Calculated properties

formula & system & functional & remark & result \\
\hline
amorphous SiO2 with 4.1 OH per nm² & reaction [C4H9O3P]H* + MoCl5 → [C4H9O3P]MoCl4* + HCl at a full inhibitor layer of butylphosphonic acid (bound by BuPO3H2 + OH* → PC4H10O3* + H2O; 3.4 per nm²), 1.45 nm² cell & HSE06-D3(BJ)//r²SCAN+rVV10 & not checked against measurements; a chelated product may be lower; one patch of a glass that a learned potential made; the slab has a lower form & reaction energy (from the separated reactants to the adsorbed products) -0.77 eV; reaction energy (from the separated reactants to the separated products) -0.10 eV \\
(111) surface of copper, initially bare, with 4.6 chlorine atoms added per square nanometer & recoil ejection of CuCl from the surface, kick along the outward normal to the group CuCl as a whole with ligands that it shared with its neighbours, which has 9 Cu-Cu and 2 Cl-Cu bonds to the surface and whose Cu lies 1.82 Å below the highest atom, 0.66 nm² cell at 0 K, one trajectory after a recoil of 5.135 eV & r²SCAN molecular dynamics & - & kinetic energy of the CuCl along the normal (at 182.85 fs) 0.52 eV \\